{"compound": "Y2La2Ge2O", "space_group": "I4/mmm, no. 139", "method": "HSE06", "remark": "doubtful: the average over energy may be far from the value at the Fermi level itself, and can even change the other way", "density of states N(E) averaged over approximately EF ± 0.4 eV [states/eV per atom]": 0.638}
{"compound": "Cu2PtY3Mg3", "space_group": "P-62m, no. 189", "method": "PET-OMat-S (machine-learned potential)", "heat of formation [eV/atom]": -0.45}
{"compound": "(100)-oriented NiZnLaGe2 surface", "space_group": "I-4m2, no. 119", "system": "8.3 Å thick film", "method": "PBEsol", "specific surface energy [J/m^2]": 1.37}
{"compound": "Np2NSb", "space_group": "R-3m, no. 166", "system": "C_N, dopant: C, 25%", "method": "PBEsol", "unit-cell edge length a [angstrom]": 3.297, "unit cell dimension c [angstrom]": 24.29, "mean dopant–neighbour distance over the 6 closest atoms [angstrom]": 2.395, "relative change in mean atomic volume [%]": -0.422}